Calculated properties

bare W(110), reaction Hf(OtBu)4 → C16H35HfO4* + H* (by C-H scission; Hf(OtBu)4 = tetrakis(tert-butoxo)hafnium) at a full inhibitor layer of acetylacetone (enol) (bound by Hacac → C5H7O2* + ½ H2; 2.7 per nm²), 1.48 nm² cell / r2SCAN+rVV10 / transition-state C–H distance (reacting atoms): 1.80 Å / transition-state H–W distance (reacting atoms): 1.85 Å / transition-state C–W distance (reacting atoms): 2.67 Å
clean (0001) facet of Ru, reaction RuCpEt(CO)2 → C9H9O2Ru* + H* (by C-H scission; RuCpEt(CO)2 = dicarbonyl(cyclopentadienyl)(ethyl)ruthenium) at a full inhibitor layer of acetylacetone (enol) (bound by Hacac → C5H7O2* + ½ H2; 2.5 per nm²), surface cell area 1.57 nm² / r2SCAN+rVV10 (remark: the inhibitors move aside, over an unknown barrier) / transition-state C–H distance (reacting atoms): 1.51 Å / transition-state H–Ru distance (reacting atoms): 2.22 Å / transition-state C–Ru distance (reacting atoms): 2.33 Å
clean (111) facet of Cu, reaction Hf(NMe2)4 → C8H23HfN4* + H* (by C-H scission; Hf(NMe2)4 = tetrakis(dimethylamido)hafnium) at a full inhibitor layer of butyl(dimethylamino)dimethylsilane (bound by SiMe2(nBu)(NMe2) → SiC8H20N* + ½ H2; 1.3 per nm²), surface cell area 1.48 nm² / r2SCAN+rVV10 / transition-state C–H distance (reacting atoms): 2.04 Å / transition-state H–Cu distance (reacting atoms): 1.71 Å / transition-state C–Cu distance (reacting atoms): 2.78 Å